{"formula": "aqueous In-P scission with HF2⁻ as the etching species (In(OH)2(H2O)-PH2 cluster for InP)", "case": "3 additional explicit water molecules, 1 M etchant, pathway in which the metal first binds the incoming group", "xc": "PBE0-D3(BJ)/SMD//B3LYP-D4", "remark": "this method missed its lab check; includes the metal's uptake of water; the metal may hold too few waters", "ΔG of the product complex vs. separated reactants (25 °C) [kJ mol⁻¹]": 13.7}
{"formula": "Si-Si bond-breaking attack of OH⁻(aq) on the Si(SiH3)(OH)2-SiH3 cluster model of silicon", "case": "3 extra explicit H2O, [etchant] = 1 M, associative pathway", "xc": "DLPNO-CCSD(T)/CBS//B3LYP-D4 plus ωB97M-V/SMD solvation", "remark": "this method missed its lab check", "ΔG of the product complex vs. separated reactants (25 °C) [kJ mol⁻¹]": -121.6}
{"formula": "the aqueous cleavage of the Ge-O bond of GeCl(OH)2-OGeH3 (a cluster model of GeO2) by OH⁻", "case": "3 further explicit waters, etchant at 1 mol/L, associative path", "xc": "PBE0-D3(BJ)/SMD//B3LYP-D4", "remark": "this method missed its lab check", "ΔG of the product complex vs. separated reactants (25 °C) [kJ mol⁻¹]": -33.5}
{"formula": "the aqueous cleavage of the Ge-H bond of GeH(GeH3)(OH)-H (a cluster model of germanium) by OH⁻", "case": "3 further explicit waters, etchant at 1 mol/L, associative path", "xc": "LC-ωPBE-D3(BJ)/SMD//B3LYP-D4", "remark": "this method missed its lab check", "ΔG of the product complex vs. separated reactants (25 °C) [kJ mol⁻¹]": 7.5}
{"formula": "breaking of the Si–N bond by an aqueous F⁻ ion in a Si(NHSiH3)(OSiH3)(OH)-NHSiH3 cluster representing silicon oxynitride", "case": "3 extra explicit H2O, [etchant] = 1 M, associative pathway", "xc": "r2SCAN-D4/SMD//B3LYP-D4", "remark": "this method missed its lab check", "ΔG of the product complex vs. separated reactants (25 °C) [kJ mol⁻¹]": -6.1}
{"formula": "the aqueous cleavage of the Si-N bond of SiCl(OH)2-NHSiH3 (a cluster model of nitride with leftover Cl) by acid hydrolysis with H3O⁺", "case": "3 further explicit waters, etchant at 1 mol/L, associative path", "xc": "PBE0-D3(BJ)/SMD//B3LYP-D4", "remark": "this method missed its lab check", "ΔG of the product complex vs. separated reactants (25 °C) [kJ mol⁻¹]": -26.5}
{"formula": "two-HF pathway for Si–O cleavage in the Si(OSiH3)2F-OSiH3 model of SiO2 in aqueous solution", "case": "3 more waters included explicitly, 1 mol dm⁻³ etchant with its components already associated, proceeds associatively", "xc": "LC-ωPBE-D3(BJ)/SMD//B3LYP-D4", "remark": "this method missed its lab check", "ΔG of the product complex vs. separated reactants (25 °C) [kJ mol⁻¹]": 30.7}
{"formula": "OH⁻-mediated Si–N bond breaking in the Si(NH2)F2-NH2 cluster model of silicon nitride in water", "case": "3 extra explicit H2O, [etchant] = 1 M, associative pathway", "xc": "DLPNO-CCSD(T)/CBS//B3LYP-D4 plus ωB97M-V/SMD solvation", "remark": "this method missed its lab check", "ΔG of the product complex vs. separated reactants (25 °C) [kJ mol⁻¹]": -78.0}
{"formula": "Si–Si bond cleavage in the silicon cluster model SiH3-SiH3 by OH⁻ in aqueous solution", "case": "3 extra explicit H2O, [etchant] = 1 M, associative pathway", "xc": "LC-ωPBE-D3(BJ)/SMD//B3LYP-D4", "remark": "this method missed its lab check", "ΔG of the product complex vs. separated reactants (25 °C) [kJ mol⁻¹]": -59.4}
{"formula": "aqueous etch step in which H2O, aided by the F⁻ ion, breaks the Si-O bond of the SiO2 model cluster Si(OSiH3)F2-OSiH3", "case": "3 extra explicit H2O, [etchant] = 1 M, associative pathway", "xc": "ωB97M-V/SMD//B3LYP-D4", "remark": "this method missed its lab check", "ΔG of the product complex vs. separated reactants (25 °C) [kJ mol⁻¹]": 22.8}
{"formula": "Ge–O bond cleavage in Ge(OH)2F-OGe(OH)3 (a cluster model of GeO2) by HCl in aqueous solution", "case": "3 more waters included explicitly, 1 mol dm⁻³ etchant with its components already associated, proceeds associatively", "xc": "LC-ωPBE-D3(BJ)/SMD//B3LYP-D4", "remark": "this method missed its lab check", "ΔG of the product complex vs. separated reactants (25 °C) [kJ mol⁻¹]": 5.4}
{"formula": "the aqueous cleavage of the Si-Si bond of Si(OH)-Si under the dimer of a nine-atom cage cut from Si(100) and capped with H (a cluster model of silicon) by OH⁻", "case": "3 further explicit waters, etchant at 1 mol/L, associative path", "xc": "ωB97M-V/SMD//B3LYP-D4", "remark": "this method missed its lab check", "ΔG of the product complex vs. separated reactants (25 °C) [kJ mol⁻¹]": -100.8}
{"formula": "aqueous Si-Ge scission with HF2⁻ as the etching species (SiH(OH)2-GeH3 cluster for SiGe)", "case": "3 extra explicit H2O, [etchant] = 1 M, associative pathway", "xc": "ωB97M-V/C-PCM//B3LYP-D4", "remark": "this method missed its lab check", "ΔG of the product complex vs. separated reactants (25 °C) [kJ mol⁻¹]": -94.2}
{"formula": "aqueous cleavage of the Si-N bond of SiCl(OH)2-NHSiH3 (a cluster model of nitride with leftover Cl) by water (helped by H3PO4)", "case": "3 extra explicit H2O, [etchant] = 1 M, associative pathway", "xc": "PBE0-D3(BJ)/SMD//B3LYP-D4", "remark": "this method missed its lab check", "ΔG of the product complex vs. separated reactants (25 °C) [kJ mol⁻¹]": -31.7}
{"formula": "aqueous cleavage of the Si-O bond of SiF3-OSi(CH3)3 (a cluster model of a silylated oxide or low-k film) by HF", "case": "3 extra explicit H2O, [etchant] = 1 M, associative pathway", "xc": "r2SCAN-D4/SMD//B3LYP-D4", "remark": "this method missed its lab check", "ΔG of the product complex vs. separated reactants (25 °C) [kJ mol⁻¹]": 11.5}
{"formula": "the aqueous oxidation of the Si-Sn bond of SiH2(OH)-SnH3 (a cluster model of SiGeSn) by HO2⁻", "case": "3 further explicit waters, etchant at 1 mol/L, multistep oxidation", "xc": "DLPNO-CCSD(T)/CBS//B3LYP-D4 plus ωB97M-V/SMD solvation", "remark": "this method missed its lab check", "ΔG of the product complex vs. separated reactants (25 °C) [kJ mol⁻¹]": -473.5}